DFT results

## reaction Ru(cod)(CO)3(g) + 2 CH3CH(CH3)OH(g) → Ru(s) + 2 CH3C(CH2)OH(g) + 4 C2H4(g) + 3 CO(g), cod: 1,5-cyclooctadiene
RPBE//rev-vdW-DF2 results
remark: this method missed its lab check, putting depositions too far uphill
reaction energy (electronic): 4.67 eV
ΔrG at 200 °C, pi = 1 bar for every gas: -0.60 eV
ΔrG at 300 °C, pi = 1 bar for every gas: -1.59 eV
ΔrG at 400 °C, pi = 1 bar for every gas: -2.56 eV